With HSEsol, we obtain for GeTiO3 (space group #38) a calculated VBM–CBM gap of 3.11 eV.
Measurements on TiBaO3 (P4mm) find a band gap of 3.4 eV (bulk). Calculations on rhombohedral TiBaO3 with r2SCANh yield a calculated VBM–CBM gap of 3.76 eV.
With HSE06 hybrid DFT, we obtain for In2GaAlP2As2 (space group Pm) a calculated VBM–CBM gap of 1.07 eV.
Calculations on BiMn2CuSe4 (space group #8) with mBJ (remark: doubtful) yield a calculated VBM–CBM gap of 0.69 eV.